Simulation summary

r²SCAN+rVV10, from the Fermi surface gives V10Ge3Si3 (Fmm2) an average plasma frequency of 1.84 eV. r²SCAN+rVV10, from the Fermi surface gives Ti3C2O2 (R-3m) an average plasma frequency of 2.12 eV. r²SCAN, from the Fermi surface predicts that PtGaAl (F-43m) has an average plasma frequency of 8.39 eV. r²SCAN, from the Fermi surface gives Heusler GaIr2Mn an average plasma frequency of 4.51 eV. r²SCAN, from the Fermi surface predicts that Cu2O5Sr2 (Pbam) has an average plasma frequency of 1.48 eV. r²SCAN+rVV10, from the Fermi surface gives C3Nb4 (Pm-3m) an average plasma frequency of 4.23 eV. r²SCAN, from the Fermi surface gives SeTeTi (P21/m) an average plasma frequency of 1.63 eV. r²SCAN, from the Fermi surface gives LaNb2O6Sr (Fm-3m) an average plasma frequency of 4.03 eV. r²SCAN+rVV10, from the Fermi surface predicts that PrPtAs (P63/mmc) has an average plasma frequency of 2.44 eV. r²SCAN, from the Fermi surface gives CoGeMg (Pnma) an average plasma frequency of 3.35 eV. r²SCAN, from the Fermi surface predicts that BiTe2 (P-3m1) has an average plasma frequency of 3.06 eV. r²SCAN, from the Fermi surface predicts that PW3 (I-42m) has an average plasma frequency of 2.86 eV. r²SCAN+rVV10, from the Fermi surface predicts that As2KZn2 (P-3m1) has an average plasma frequency of 3.10 eV. PBEsol, from the Fermi surface predicts that Ge4K2Lu3Zn6 (P-3m1) has an average plasma frequency of 3.11 eV. r²SCAN+rVV10, from the Fermi surface gives I2IrY2 (P63/mmc) an average plasma frequency of 2.37 eV. r²SCAN+rVV10, from the Fermi surface predicts that CaFHg5Tl (P4/nmm) has an average plasma frequency of 4.63 eV.